{"formula": "HfTa2V4N7", "sg": "C2/m", "xc": "DFT-PBE", "average distance from the V site to its 6 nearest neighbors [Å]": 2.156}
{"formula": "ScSbSeTe2", "case": "ultrathin sheet, biaxially strained in plane by -1.2%", "xc": "DFT-PBEsol", "energy difference ΔE with respect to the unstrained lattice [meV atom⁻¹]": 2.509, "avg. in-plane σ2D (tension > 0) [N/m]": -1.073}